First-principles data

BeGeP2 in I-42d, Al substituting for Be, 1 in 8 / r2SCAN meta-GGA / computed largest eigenvalue gap in the neighborhood of the Fermi level: 1.127 eV / computed occupied-unoccupied gap: 0.000 eV
V-Fe-Sn compound VFe2Sn in Fm-3m, #225, Sb incorporated on the Sn sublattice, x_Sb = 12.5% / DFT (PBEsol) (remark: not the ground state) / density of electronic states g(E) within roughly 0.4 eV on either side of the Fermi level: 1.052 states/eV per atom / spin polarization P close to the Fermi level: 26.52 % / total spin magnetic moment of the cell: 7.965 μ_B / highest spin magnetic moment among all atomic sites: 1.218 μ_B
(11-20)-oriented L11 CuPt surface in R-3m, #166, thickness t = 6.8 Å / DFT (PBE) / density of electronic states g(E) within roughly 0.2 eV on either side of the Fermi level: 0.739 states/eV per atom
chalcopyrite LiGaTe2 in I-42d, (110) surface, 9.1 Å film / DFT (PBE) / mean nearest-neighbour distance: 2.633 angstrom / film thickness t from the outermost nuclear positions: 7.670 angstrom / minimum distance between any two atoms: 2.502 angstrom
CdMnSe2 in Cm, P substituting for Se (next to 3 Cd and 1 Mn), 1 in 16 / r2SCAN meta-GGA / ΔE_sub: 2.07 eV
tantalum chromium tungsten nitride Ta4Cr3WN8 in P-6m2, #187 / DFT (PBEsol) / density: 12.57 g cm⁻³ / mean nearest-neighbour distance: 2.119 angstrom / length of lattice vector a: 5.709 angstrom / unit-cell parameter c: 5.503 angstrom / mean nearest-neighbour (NN) distance of tungsten for a coordination number of 6: 2.113 angstrom / mean nearest-neighbour (NN) distance of chromium for a coordination number of 6: 2.108 angstrom
bismuth gold oxide BiAuO3 in Ama2, #40, N incorporated on the O sublattice (1-fold site), x_N = 8.33% / DFT (PBEsol) (remark: doubtful) / mean separation between the doped site and its nearest neighbour (NN): 1.996 angstrom
tin silicide SnSi in Pmma, #51, (100) surface plane, H-capped slab of thickness 6.3 Å / DFT-LDA / ionization energy: 4.70 eV
HInO2 in Pmn21, neutral O vacancy (site 2 of 2), 32-atom cell / r2SCAN meta-GGA / average displacement of first-nearest-neighbor atoms away from the defect site: 0.043 angstrom / maximum host-atom displacement Δr_max: 0.136 angstrom
(0001)-oriented hexagonal trisodium phosphide surface in P63/mmc, #194, thickness t = 8.8 Å / HSE03 / electron affinity: 2.04 eV
FeSb2 (iron diantimonide), (001)-oriented slab, ca. 8 Å thick / DFT (PBE) / length of lattice vector a: 5.757 angstrom / length of lattice vector b: 6.512 angstrom / mean nearest-neighbour distance: 2.523 angstrom / out-of-plane distance between the outermost atoms: 6.511 angstrom
(001)-oriented B1 rubidium chloride surface, thickness t = 6.7 Å / DFT-LDA (remark: doubtful: it includes the strain energy of another functional's geometry) / surface energy per unit area: 0.17 J/m²
CsLaAsCl in R3m, Se substituting for Cl, 1 in 7 / DFT (PBEsol) / computed largest eigenvalue gap in the neighborhood of the Fermi level: 1.515 eV / computed occupied-unoccupied gap: 0.000 eV
(110)-oriented cubic boron monoarsenide surface in F-43m, #216, thickness t = 6.8 Å / DFT (PBEsol) / electron affinity: 4.90 eV
Fe3Si (triiron silicide) in Fm-3m, #225 / DFT-LDA (remark: doubtful: the average over energy may be far from the value at the Fermi level itself, and can even change the other way) / spin polarization P close to the Fermi level: 25.68 %
Pb3C2Ge in P3m1, (11-20) surface, 4.0 Å film / PET-MAD-S 1.6 (machine-learned potential) / surface energy per unit area: 0.61 J/m²